Simulation summary

HSE06 run on intermetallic Zr2RuGa3 (P63/mmc), (10-10)-oriented surface, film 4.5 angstroms in thickness finished: density of states within about 0.2 eV of the Fermi level = 0.726 states/eV per atom
r2SCAN+D3(BJ)-ATM run on intermetallic MgZrRh (P4/nmm), (100)-oriented surface, film 13.0 angstroms in thickness finished: density of states within about 0.2 eV of the Fermi level = 0.594 states/eV per atom
r2SCAN run on magnesium rhodium silicide MgRh2Si (Cmcm) finished: density of states within about 0.2 eV of the Fermi level = 0.458 states/eV per atom
PBEsol run on intermetallic ZrMo4 (I4/m), (100)-oriented surface, film 3.6 angstroms in thickness finished: density of states within about 0.2 eV of the Fermi level = 1.211 states/eV per atom
r2SCAN+rVV10 run on intermetallic Ti3Al7 (C2/m), (110)-oriented surface, film 11.2 angstroms in thickness finished: density of states within about 0.2 eV of the Fermi level = 0.463 states/eV per atom
PBEsol run on plutonium copper silicide PuCu2Si2 (I4/mmm) (remark: not the ground state) finished: density of states within about 0.2 eV of the Fermi level = 1.629 states/eV per atom, spin polarisation near the Fermi level = 83.50 %, largest spin moment on one atom = 4.749 μB
r2SCAN+D3(BJ) run on NiV2Se6 (C2/m) finished: density of states within about 0.2 eV of the Fermi level = 0.288 states/eV per atom
r2SCAN run on intermetallic HgTl, (110) thin film, ca. 11 Å thick, outermost mercury exchanged for lithium (remark: doubtful) finished: density of states within about 0.2 eV of the Fermi level = 0.426 states/eV per atom
r2SCAN run on intermetallic HfCoAl (P-62m), (10-10)-oriented surface, film 17.7 angstroms in thickness finished: density of states within about 0.2 eV of the Fermi level = 0.767 states/eV per atom
MS0 run on intermetallic CaMgGa2Al (I-4m2), (100)-oriented surface, film 4.2 angstroms in thickness finished: density of states within about 0.2 eV of the Fermi level = 0.429 states/eV per atom
PBEsol run on PdCoO2 delafossite, (11-20)-oriented surface, film 4.2 angstroms in thickness finished: density of states within about 0.2 eV of the Fermi level = 0.827 states/eV per atom, spin polarisation near the Fermi level = -32.73 %, largest spin moment on one atom = 1.534 μB
r2SCAN+rVV10 run on intermetallic AgCuNiSn (Ama2), (010)-oriented surface, film 13.4 angstroms in thickness finished: density of states within about 0.2 eV of the Fermi level = 0.460 states/eV per atom
MS-PBEl run on intermetallic IrCo2Al (P4/mmm), (110)-oriented surface, film 9.2 angstroms in thickness finished: density of states within about 0.2 eV of the Fermi level = 0.711 states/eV per atom, spin polarisation near the Fermi level = -13.41 %, largest spin moment on one atom = 1.747 μB
LDA run on intermetallic Ti4Nb4Zn (I4/mmm), (100)-oriented surface, film 18.7 angstroms in thickness finished: density of states within about 0.2 eV of the Fermi level = 1.281 states/eV per atom
r2SCAN run on intermetallic Ti2MoFe (P4/mmm), (110)-oriented surface, film 6.4 angstroms in thickness (remark: doubtful) finished: density of states within about 0.2 eV of the Fermi level = 1.016 states/eV per atom, spin polarisation near the Fermi level = -27.63 %, largest spin moment on one atom = 2.610 μB
HSE06 run on La6NSe3S2 (C2/m), (010) surface, 18.4 Å film finished: density of states within about 0.2 eV of the Fermi level = 0.376 states/eV per atom
r2SCAN+rVV10 run on NbPdSi (P-62m), (10-10) surface, 9.2 Å film finished: density of states within about 0.2 eV of the Fermi level = 0.558 states/eV per atom
LDA run on TiVSi4 (C2/m), (001) surface, 7.1 Å film finished: density of states within about 0.2 eV of the Fermi level = 0.390 states/eV per atom
rVV10 run on intermetallic UPt3 (P63/mmc), (0001)-oriented surface, film 7.4 angstroms in thickness finished: density of states within about 0.2 eV of the Fermi level = 1.391 states/eV per atom, spin polarisation near the Fermi level = 84.38 %, largest spin moment on one atom = 1.807 μB
WC run on intermetallic ScV2Ga4 (I4/mmm), (101)-oriented surface, film 16.0 angstroms in thickness finished: density of states within about 0.2 eV of the Fermi level = 0.745 states/eV per atom
PBEsol run on TiRuRhIn (F-43m), (110) surface, 8.8 Å film finished: density of states within about 0.2 eV of the Fermi level = 0.578 states/eV per atom
r2SCAN+rVV10 run on intermetallic Co3Ni (R-3m), (11-20)-oriented surface, film 6.1 angstroms in thickness finished: density of states within about 0.2 eV of the Fermi level = 0.820 states/eV per atom, spin polarisation near the Fermi level = -71.06 %, largest spin moment on one atom = 2.098 μB
PBEsol run on intermetallic SrMgAgZn (R3m), (11-20)-oriented surface, film 7.0 angstroms in thickness finished: density of states within about 0.2 eV of the Fermi level = 0.531 states/eV per atom
r2SCAN run on Ba3MnN3 (P63/m), (0001) surface, 13.6 Å film finished: density of states within about 0.2 eV of the Fermi level = 0.327 states/eV per atom, spin polarisation near the Fermi level = 90.66 %, largest spin moment on one atom = 1.304 μB
HSE06 run on Rh2CoSb (I4/mmm), (100) surface, 7.9 Å film finished: density of states within about 0.2 eV of the Fermi level = 0.383 states/eV per atom, spin polarisation near the Fermi level = 2.24 %, largest spin moment on one atom = 2.420 μB
HSE06 run on intermetallic FePt4Pd (P4/mmm), (110)-oriented surface, film 7.7 angstroms in thickness finished: density of states within about 0.2 eV of the Fermi level = 0.393 states/eV per atom, spin polarisation near the Fermi level = -17.96 %, largest spin moment on one atom = 3.737 μB
r2SCAN run on intermetallic La4Pd2Ag5 (P2/m), (100)-oriented surface, film 14.8 angstroms in thickness finished: density of states within about 0.2 eV of the Fermi level = 0.775 states/eV per atom
rMS-RPBEl run on Ti6C2O (P42/mnm), (001)-oriented surface, film 4.6 angstroms in thickness finished: density of states within about 0.2 eV of the Fermi level = 1.000 states/eV per atom
AM05 run on MgRuO4 (P2/c), (001) surface, 7.6 Å film finished: density of states within about 0.2 eV of the Fermi level = 0.616 states/eV per atom
PBEsol run on Si3C (Cmcm), (001) surface, 5.0 Å film finished: density of states within about 0.2 eV of the Fermi level = 0.358 states/eV per atom
r2SCAN run on intermetallic Ru3Ga2Al, (010) thin film, ~13 Å thick ({110} of the parent cubic lattice), outermost Ga replaced by Si finished: density of states within about 0.2 eV of the Fermi level = 0.681 states/eV per atom
HSEsol run on intermetallic AgAl (P21/m), (001)-oriented surface, film 19.9 angstroms in thickness finished: density of states within about 0.2 eV of the Fermi level = 0.221 states/eV per atom